{"formula": "Ta at the coincidence boundary between Ru (0001) and trigonal α-quartz SiO2 (0001) terminated by O", "case": "1 solute per 0.82 nm², 13:4 surface unit cell match, twist angle 13.9°, SiO2 strain -0.9% and -0.9%", "xc": "DFT (PBEsol)", "remark": "not checked against measurements; an idealized interface, with no sites tried inside the SiO2; a lower, rearranged form isn't counted", "segregation energy at the most stable site, relative to a substitutional site in bulk Ru (negative = favorable segregation) [eV]": -2.11}
{"formula": "Ni", "sg": "#225", "case": "F trapped at a vacancy, FM order, vacancy fraction at its equilibrium value, P_F2 = 1 bar, formation of compound phases not considered", "xc": "r2SCAN on rescaled RPBE geometries", "remark": "not checked against measurements; this functional tends to overestimate metals' moments", "log₁₀ solubility of F (F/host atomic ratio) at 100 °C": -5.7, "log₁₀ solubility of F (F/host atomic ratio) at 400 °C": -4.2, "log₁₀ solubility of F (F/host atomic ratio) at 800 °C": -3.4}
{"formula": "hydroxylated (-111) face of monoclinic-phase HfO2 bearing 2.3 terminal and 2.3 bridging OH groups per square nanometer", "case": "surface O atom (bonded to 3 Hf, and to Hf of the adsorbate; 1.3 Å below the adsorbate-free surface's top heavy atom) beside reacted Hf(NMe2)4 (split into C6H18HfN3 (on Hf and O) and C2H7N (with H from the slab, with no bond to the surface)), at a coverage of 0.76/nm²", "xc": "r2SCAN+rVV10", "remark": "other products may be lower", "shortest O–Hf bond length [angstrom]": 2.21, "length of the longest oxygen–hafnium bond [angstrom]": 2.27, "length of the O-Hf bond to the adsorbed species [angstrom]": 2.19}
{"formula": "amorphous form of InGaZnO4", "case": "O atom (bonded to 3 In; 3.21 Å from the defect) at an O vacancy holding one H (charge -1; as H on metal; the missing O was bonded to 1 In and 3 Ga; nearest metals Ga at 2.0 Å, Ga at 2.2 Å, Ga at 2.5 Å, In at 2.5 Å and In at 2.9 Å)", "xc": "r2SCAN meta-GGA", "remark": "not checked against measurements; a learned potential made the glass; metals trap two of the electrons, and in HSE06 such forms are almost never as stable as charge +1; without the cell's charged background, about 0.2 eV higher per unit of positive charge; with the core hole its sign may differ", "ΔEB(O 1s, initial state) with respect to the pristine-film O average [eV]": -0.32, "ΔEB(O 1s, initial state) with respect to the same site in the defect-free cell [eV]": 0.24}
{"formula": "the gas-phase dissociation Ga(NMe2)2 → Ga(NMe2) + NMe2", "xc": "CCSD(T)//ωB97X-D3(BJ)", "remark": "not checked against measurements", "dissociation energy at 0 K [eV]": 1.10}
{"formula": "Sc-doped antipolar orthorhombic Pbca Hf0.5Zr0.5O2 with 6.25% Sc on the cation sites and 1.56% charge-compensating O vacancies on the O sites", "case": "coherent with the (111) plane of the polar phase at -2% biaxial strain, in its own most stable orientation, one SQS supercell (Hf15Zr15Sc2O63)", "xc": "r2SCAN+rVV10", "remark": "not checked against measurements", "shortest edge length of the pseudo-cubic unit cell [angstrom]": 4.988, "intermediate pseudocubic lattice constant [angstrom]": 5.039, "largest pseudocubic lattice parameter [angstrom]": 5.191}
{"formula": "gaseous TeCl(SH)", "case": "name: chloro(sulfanyl)tellurium", "xc": "r2SCAN-D4//ωB97X-D3(BJ)", "remark": "not checked against measurements", "ionization energy without geometry relaxation [eV]": 8.62, "adiabatic ionization potential [eV]": 8.44, "vertical electron affinity (VEA) [eV]": 0.65, "adiabatic EA [eV]": 2.14, "anion vertical detachment energy [eV]": 3.25}
{"formula": "initially bare TiN(100), then modified (N replaced by O: 1.4 per nm²)", "case": "recoil ejection of TiO from the surface, kick along the outward normal to the group TiO as a whole with ligands that it shared with its neighbours, which has 4 Ti-N and 4 O-Ti bonds to the surface and whose Ti lies 0.20 Å below the highest atom, 0.71 nm² cell at 0 K", "xc": "r2SCAN molecular dynamics", "remark": "not checked against measurements", "estimated outward translational kinetic energy of emitted TiO far from the surface, given a recoil of 11.17 eV [eV]": 0.58, "estimated outward translational kinetic energy of emitted TiO far from the surface, given a recoil of 17.78 eV [eV]": 6.88}